Calculated properties

crystal  space group  system  functional  remark  result
Mg2SeS  P-4m2  1 + 1 superlattice  r2SCAN  -  density 2.725 g/cm³; mean distance to the nearest neighbour 2.488 Å; lattice constant a 4.100 Å; lattice constant c 5.787 Å; mean distance from Se to its 4 nearest neighbours 2.552 Å; mean distance from S to its 4 nearest neighbours 2.467 Å
Ni3CuAl2  P4/mmm  -  r2SCAN  -  density 7.112 g/cm³; mean distance to the nearest neighbour 2.447 Å; lattice constant a 2.901 Å; lattice constant c 8.148 Å; mean distance from the Ni site to its first shell of neighbours 2.537 Å
OsGaCl6  R-3m  -  r2SCAN  not the ground state  density 2.957 g/cm³; mean distance to the nearest neighbour 2.369 Å; lattice constant c 6.175 Å; mean distance from the Ga site to its 14 nearest neighbours 3.589 Å
Mg2BN2I  C2/c  -  HSE06  -  density 3.613 g/cm³; mean distance to the nearest neighbour 1.860 Å; lattice constant a 9.399 Å; lattice constant b 6.762 Å; lattice constant c 6.583 Å; β of the conventional cell 109.7 °
LaAgMoWO8  I-4  -  HSE06  -  density 6.367 g/cm³; mean distance to the nearest neighbour 1.898 Å; lattice constant a 5.407 Å; lattice constant c 11.68 Å; mean distance from Mo to its 4 nearest neighbours 1.763 Å; mean distance from W to its 4 nearest neighbours 1.778 Å
Ti2Os  P-3m1  -  r2SCAN  -  density 10.36 g/cm³; mean distance to the nearest neighbour 2.689 Å; lattice constant a 4.410 Å; lattice constant c 5.445 Å; mean distance from the Ti site to its 8 nearest neighbours 2.711 Å
TaAgAl  I4mm  -  r2SCAN  -  density 10.53 g/cm³; mean distance to the nearest neighbour 2.827 Å; lattice constant a 2.828 Å; lattice constant c 12.46 Å; mean distance from the Ag site to its 12 nearest neighbours 2.882 Å
Ag8Ge  I4/mmm  -  r2SCAN  -  density 9.979 g/cm³; mean distance to the nearest neighbour 2.900 Å; lattice constant a 8.714 Å; lattice constant c 4.101 Å; mean distance from Ag to its 12 nearest neighbours 2.903 Å
Sc2Ni5RhB4  Cmmm  -  r2SCAN  -  density 6.843 g/cm³; mean distance to the nearest neighbour 2.201 Å; lattice constant a 4.825 Å; lattice constant b 8.642 Å; lattice constant c 6.163 Å; mean distance from Rh to its 4 nearest neighbours 2.166 Å
Cu2ZnHfSe4  I-4  -  r2SCAN  -  density 6.214 g/cm³; mean distance to the nearest neighbour 2.444 Å; lattice constant a 5.670 Å; lattice constant c 11.42 Å; mean distance from the Hf site to its 4 nearest neighbours 2.533 Å
Sr2PtRh3  R-3m  -  r2SCAN  -  density 9.820 g/cm³; mean distance to the nearest neighbour 2.880 Å; lattice constant a 5.439 Å; lattice constant c 13.45 Å; mean distance from the Rh site to its 6 nearest neighbours 2.725 Å
Sc2BiSbO8  Immm  -  r2SCAN  -  density 6.148 g/cm³; mean distance to the nearest neighbour 2.020 Å; lattice constant a 6.427 Å; lattice constant b 6.662 Å; lattice constant c 6.923 Å; mean distance from the Sc site to its 6 nearest neighbours 2.104 Å
Pt3O8  R-3  -  r2SCAN  -  density 10.14 g/cm³; mean distance to the nearest neighbour 1.943 Å; lattice constant a 7.040 Å; lattice constant c 8.160 Å; mean distance from the Pt site to its 6 nearest neighbours 1.969 Å
Pt4S7Te  R3m  -  PBEsol  -  density 7.296 g/cm³; mean distance to the nearest neighbour 2.395 Å; lattice constant a 7.252 Å; lattice constant c 16.97 Å; mean distance from the Pt site to its first shell of neighbours 2.385 Å
W4C3  R3m  -  PBEsol  -  density 16.52 g/cm³; mean distance to the nearest neighbour 2.141 Å; lattice constant a 2.982 Å; lattice constant c 30.21 Å; mean distance from the W site to its first shell of neighbours 2.154 Å
Zr6Cr3CuIr2  Cmmm  -  r2SCAN  -  density 9.049 g/cm³; mean distance to the nearest neighbour 2.832 Å; lattice constant a 4.623 Å; lattice constant b 13.85 Å; lattice constant c 6.600 Å; mean distance from the Cu site to its 14 nearest neighbours 3.023 Å